DFT results

Task: estimate the r2SCAN+rVV10 result for an O atom (in O4Ru; bonded to Ru, and to Si of the surface; one of 2 alike) of reacted RuO4 (turned into H2NO4Ru (with NH2 from the slab, on Si)) on amorphous Si2N2O (NH2: 1.7 nm⁻², OH: 3.4 nm⁻², NH: 3.4 nm⁻²) (coverage 0.85 per nm²) (remark: one small patch, and a learned potential made the glass; the surface is metastable, as it has a lower form; other products may be lower).
Answer: internuclear distance of the oxygen-ruthenium bond 1.98 angstrom, adsorbate–surface O–Si bond length 1.65 angstrom and height above the topmost non-hydrogen atom of the adsorbate-free surface -0.1 angstrom

Task: estimate the r2SCAN+rVV10 result for an O atom (in O4Ru; bonded to Ru, and to Si of the surface) of reacted RuO4 (turned into CH3O4Ru (with CH3 from the slab, on Si)) on CH3-terminated α-cristobalite SiO2(101) (4.9 Si-CH3/nm²) (coverage 0.61 per nm²) (remark: other products may be lower).
Answer: internuclear distance of the oxygen-ruthenium bond 1.90 angstrom, adsorbate–surface O–Si bond length 1.64 angstrom and height above the topmost non-hydrogen atom of the adsorbate-free surface -0.7 angstrom